CuAu-I-type PtMn, [100] axis strained uniaxially by +1.5%; PBEsol+DMFT; largest lasting moment of a d shell in the paramagnet: 3.792 μB; largest instantaneous moment of a d shell: 3.918 μB